First-principles data

vapor-phase reaction between Ni(dmap)2 and a free H atom that yields Ni(CH$_{3}$N(CH$_{2}$)CH$_{2}$CH(CH$_{3}$)O)(dmap) and H$_{2}$, dmap: 1-dimethylamino-2-propoxide by transition-state theory with Eckart tunneling on PW6B95-D3(BJ)//ωB97X-D3(BJ) (remark: not checked against measurements; spin-contaminated) → base-10 logarithm of the limiting high-pressure rate constant k$_{∞}$ in cm³ molecule⁻¹ s⁻¹ at 100 °C -13.2, base-10 logarithm of the limiting high-pressure rate constant k$_{∞}$ in cm³ molecule⁻¹ s⁻¹ at 200 °C -12.7, base-10 logarithm of the limiting high-pressure rate constant k$_{∞}$ in cm³ molecule⁻¹ s⁻¹ at 300 °C -12.3, base-10 logarithm of the limiting high-pressure rate constant k$_{∞}$ in cm³ molecule⁻¹ s⁻¹ at 400 °C -12.0
reduced-density amorphous InGaZnO$_{4}$ (ρ = 5.24 g cm⁻³), Zn atom (bonded to 4 O; 3.34 Å from the defect) at an O vacancy holding one H (charge +1; as H on metal; the missing O was bonded to 2 Ga and 1 Zn; nearest metals Ga at 1.7 Å, Zn at 1.8 Å, Ga at 2.8 Å, Zn at 3.4 Å and Ga at 3.7 Å) by DFT (r2SCAN) (remark: such values missed their lab check; a learned potential made the glass; the structure isn't a minimum in HSE06; includes a lasting rearrangement of the glass) → ⁶⁷Zn quadrupole coupling constant (C_Q) 29.8 MHz, EFG asymmetry parameter η 0.59
the gas-phase dissociation SiH2(OMe)2 → SiH2(OMe) + OCH3 by B2GP-PLYP-D3(BJ)//ωB97X-D3(BJ) (remark: not checked against measurements) → bond dissociation energy (BDE) at 0 K 5.02 eV
octafluorocyclobutane adsorbed on Si0.5Ge0.5(100)-(2×1), with one H on each dimer atom, undissociated, 0.82 molecules/nm² by r2SCAN+rVV10 (remark: one random arrangement of the alloy) → Bader net charge on the adsorbed molecule or its fragments -0.06 e, shift in the local vacuum level above the surface upon adsorption 0.00 eV
iridium (Ir) (Fm$\bar{3}$m), free-standing (100) slab, 1.16 nm thick,, slab of 6 atomic layers, ordered F adlayer (6.7 atoms/nm²) on the top surface by RPBE on rescaled r2SCAN geometries (remark: not checked against measurements) → energy of adsorption per fluorine atom from 1/2 F$_{2}$, negative when bound, neglecting zero-point vibrations -2.35 eV
sapphire (aluminum(III) oxide), O vacancy, charge +1, spin 1/2, about C2 symmetry, nucleus: O with 4 Al at 1.87 to 1.96 Å, 3.25 Å from the atom with the most spin, mean of 2 alike by r2SCAN on HSE06 geometries → ¹⁷O quadrupole coupling constant 2.59 MHz, spin density integrated over the atom's Voronoi cell 0.039 electrons
Si(110) slab with H atoms on the remaining surface sites, band of the antisymmetric Si-H stretch of SiH2 bonded to C and Si (one mode per cell) at the reacting site before the step SiH2CH3* → SiH* + CH4(g) (at two bonded surface atoms (Si-SiH2CH3 and Si-H)), cell area 1.3 nm² by DFT (PBEsol) → ω$_{harm}$ 2131 cm^-1
wurtzite AlN with O on 12.5% of the anion sites and compensating vacancies on 4.17% of the cation sites, stress-free, Al46N42O6 cell by DFT (r2SCAN) → longitudinal sound velocity v$_{33}$^D 10.77 km/s
amorphous 1:1:2 indium-gallium-zinc oxide, O atom (bonded to 2 In and 1 Ga; 3.22 Å from the defect) at an O vacancy (charge 0; the missing O was bonded to 1 In, 1 Ga and 2 Zn; nearest metals In at 1.5 Å, Zn at 2.2 Å, Zn at 2.3 Å, Ga at 2.7 Å and Zn at 3.5 Å) by DFT (r2SCAN) (remark: not checked against measurements; a learned potential made the glass; with the core hole its sign may differ) → initial-state contribution to the O 1s binding energy shift from the average over O atoms in the defect-free film 0.09 eV, O 1s BE shift (initial state only, same atom, defective minus pristine) -0.01 eV
the gas-phase dissociative electron attachment e⁻ + VH3 → VH2⁻ + H by ωB97M-V//ωB97X-D3(BJ) (remark: not checked against measurements) → thermochemical threshold at 0 K 1.50 eV
overlayer of CO on Si-terminated MnP-type RhSi(011) (axes b < a < c), surface cell area 1.58 nm² by optB88-vdW//rev-vdW-DF2 (remark: not checked against measurements) → average E$_{ads}$ at 0.6 adsorbates/nm², negative for exothermic adsorption -1.23 eV, average E$_{ads}$ at 2.5 adsorbates/nm², negative for exothermic adsorption -1.20 eV, average E$_{ads}$ at 5.1 adsorbates/nm², negative for exothermic adsorption -1.21 eV, average E$_{ads}$ at 10.1 adsorbates/nm², negative for exothermic adsorption -0.95 eV, average E$_{ads}$ at 10.7 adsorbates/nm², negative for exothermic adsorption -0.88 eV, average E$_{ads}$ at 11.4 adsorbates/nm², negative for exothermic adsorption -0.82 eV
rutile-phase TiO$_{2}$, (101) epilayer at 25% of the pseudomorphic strain on WO$_{2}$, SG P21/c by DFT (LDA) (remark: not checked against measurements; its symmetry isn't settled) → energy of the strained cell relative to the stress-free cell 11.2 meV per formula unit, in-plane stress (σ$_{xx}$ + σ$_{yy}$)/2 (tensile positive) 4.6 GPa, ε$_{in}$-plane imposed through the basal lattice constant (tensile strain positive) 1.69 %, in-plane film strain due to the mismatch in c (positive if tensile) -1.41 %
H$_{2}$SO$_{4}$-promoted aqueous-phase hydrolysis of the Si-O linkage in the Si(OSiH$_{3}$)F$_{2}$-OSiH$_{3}$ cluster representing SiO$_{2}$, with 3 extra water molecules treated explicitly, 1 mol L⁻¹ preassembled etchant, via an associative pathway by r2SCAN-D4/SMD//B3LYP-D4 (remark: this method missed its lab check; the change with temperature is unreliable) → log10(k$_{Eyring}$/s⁻¹) per bond at 80 °C with 1 mol/L pre-associated etchant 2.5, log10(k$_{Eyring}$/s⁻¹) per bond at 160 °C with 1 mol/L pre-associated etchant 2.5
amorphous HfO$_{2}$ with 6.7×10¹⁴ OH/cm², reaction Hf(NMe2)4 → HfC8H24N4(H)* (in which the surface's O-H bond parts, with what it took from the surface in brackets; Hf(NMe2)4 = tetrakis(dimethylamido)hafnium) at a full inhibitor layer of benzenethiol (bound by PhSH + OH* → C6H5S* + H2O; 4.2 per nm²), in-plane cell area 1.19 nm², pressure of the gas 10 Pa by transition-state theory on HSE06-D3(BJ)//r2SCAN+rVV10 (remark: not checked against measurements; a product has no bond to the surface, and might desorb; an unconfirmed saddle; one patch of a glass that a learned potential made; other bonds change too; the product can fall back, so it assumes a further step that takes 1 s; with estimated vibrations) → log10 of the net turnover frequency in s⁻¹ at 150 °C, neglecting competing reactions -26.6, log10 of the net turnover frequency in s⁻¹ at 250 °C, neglecting competing reactions -22.6, log10 of the net turnover frequency in s⁻¹ at 350 °C, neglecting competing reactions -21.4
vacancy-compensated ZrO$_{2}$:Sr (space group Pca21, 6.25 at.% Sr on a cation basis, 3.12% of O sites empty, dopants filling neighboring cation planes ⊥ c in turn), at zero stress, Zr$_{30}$Sr$_{2}$O$_{62}$ supercell without domain walls, tensor axes: 1 long axis, 3 along P (P = 0 in fluorite) by r2SCAN+rVV10 → unrelaxed-ion elastic constant C33 402 GPa
interstitial O near the interface of amorphous Al2O3 on amorphous InGaZn4O7, 5.4 Å into the amorphous Al2O3 from interface 2, bonded to 1 O at charge +2, bonded to 4 Al at charge -2, Fermi level at the VBM of amorphous InGaZn4O7, against O2 molecules by hybrid DFT (HSE06) (remark: one site in one model; not checked against measurements) → formation energy of the +2 charge state -0.93 eV, formation energy of the +1 charge state -0.01 eV
a-SiO$_{2}$ (4.1 F/nm²), etch step (*O)SiF3 + HF(g) → *OH + SiF4(g) (HF breaking the last Si-O back bond; once the site has reacted with 1 HF), Si center with bond distances of 1.56, 1.57 and 1.57 Å to F and 1.61 Å to O before reaction, 1.61 Å bond cleaved, 1.45 nm² simulation cell by HSE06-D3(BJ)//r2SCAN+rVV10 (remark: not checked against measurements; one patch of a glass that a learned potential made; one site of one small amorphous model; the surface is metastable, as it has a lower form) → E$_{ads}$ of the reactant (negative if bound) -0.20 eV, ΔE$_{rxn}$ with reactants and products at infinite separation -0.23 eV, energy of reaction from infinitely separated reactants to surface-bound products prior to desorption -0.42 eV, E$_{des}$ of the gaseous product 0.18 eV
amorphous In-Ga-Zn oxide (In:Ga:Zn = 2:2:1), O atom (bonded to 1 In and 2 Ga; 2.88 Å from the defect) at interstitial H (charge +1; as a hydroxyl; nearest metals Ga at 2.4 Å, Ga at 2.4 Å, In at 2.9 Å, In at 3.1 Å and Ga at 3.1 Å) by HSE06 on r2SCAN geometries (remark: such values missed their lab check; a learned potential made the glass) → ¹⁷O C_Q 6.50 MHz
EtCOOH adsorbed on bare W(110), undissociated, 0.88 molecules/nm² by vdW-DF2 (remark: the same calculation in r2SCAN+rVV10 missed its lab check) → binding energy to the surface (negative if bound) -1.27 eV
pristine Co(0001), ordered monolayer of the thiol C8H18S (R-SH → RS* + ½ H2, R = octyl), grafting density 3.81 molecules/nm², 1 per simulation cell by optB88-vdW on rev-vdW-DF2 geometries (remark: not checked against measurements; uncertain by about 0.2 μB) → adsorbate-induced shift in the spin moment of the FM slab -0.6 μB per molecule
YF$_{3}$ (010), top Y atom (originally bonded to 8 F) carrying 1 Cl (the surface has 1 F fewer), 1.66 nm² surface cell by r2SCAN+rVV10 → atomic charge of Y from Bader analysis 2.40 e, Δz(Y), outward positive -0.01 Å, shortest Y–surface bond length 2.22 Å, remaining surface coordination of the Y atom, ligands excluded 7
CH$_{3}$C_ad → CH$_{2}$C_ad + H_ad on IrSi (011) (Si-terminated, axes b < a < c) by harmonic transition-state theory on optB88-vdW//rev-vdW-DF2 (remark: the same calculation in rev-vdW-DF2 missed its lab check on barriers) → log10 of the forward rate constant in s⁻¹ at 200 °C 4.1, log10 of the forward rate constant in s⁻¹ at 300 °C 5.5, log10 of the forward rate constant in s⁻¹ at 400 °C 6.5, log10 of the site-normalized backward rate constant in s⁻¹ at unit coverages, 300 °C 6.4
TiO$_{2}$:N (anatase, 2 N in place of O plus 1 vacant O site per 16 f.u.), most favorable arrangement found, cell and ions relaxed, space group Pm, axes referred to ideal anatase, a ≤ b by r2SCAN+rVV10 (remark: not checked against measurements; an anion lies between two sites, so this means little; includes local shifts around the defects) → average polar displacement of Ti along a 0.000 Å, avg. Ti polar shift ∥ b 0.041 Å, average c-axis polar displacement of titanium atoms 0.032 Å, ionic polarization calculated from formal charges 9.4 μC/cm²
the gas-phase ligand exchange ZrCl4 + SiH(CH3)3 → ZrHCl3 + SiCl(CH3)3 by transition-state theory with Eckart tunneling on CCSD(T)//ωB97X-D3(BJ) (remark: not checked against measurements; its basis overbinds saddles with such heavy atoms, so the barrier is probably too low) → base-10 logarithm of the limiting high-pressure rate constant k$_{∞}$ in cm³ molecule⁻¹ s⁻¹ at 100 °C -28.1, base-10 logarithm of the limiting high-pressure rate constant k$_{∞}$ in cm³ molecule⁻¹ s⁻¹ at 200 °C -25.2, base-10 logarithm of the limiting high-pressure rate constant k$_{∞}$ in cm³ molecule⁻¹ s⁻¹ at 300 °C -23.4, base-10 logarithm of the limiting high-pressure rate constant k$_{∞}$ in cm³ molecule⁻¹ s⁻¹ at 400 °C -22.0